Calculated properties

crystal; symmetry; functional; volume per atom [Å³ per atom]
GaInTe₅; #82; r²SCAN; 34.4
Ag3PtAu2; C2; EAM (force field); 16.2